According to r2SCAN, Zn$_\text{Al}$ in AlIn$_{2}$BP$_{4}$ (space group Amm2, #38) (1 out of 4) has an energy of substitution of 1.30 eV.